First-principles data

[HISS] KAuCdS2 (P2/c), As substituting for S, 1 in 12: calculated widest band gap in the vicinity of the Fermi level = 1.524 eV, calculated ε(lowest unoccupied) − ε(highest occupied) = 1.509 eV, M_tot per cell = 1 Bohr magnetons, largest local spin magnetic moment μ_spin = 0.339 Bohr magnetons
[HSE06 hybrid DFT] Cd5Zn2S7 (Cm), neutral S vacancy (site 4 of 7), 28-atom cell: calculated widest band gap in the vicinity of the Fermi level = 2.301 eV, calculated ε(lowest unoccupied) − ε(highest occupied) = 2.301 eV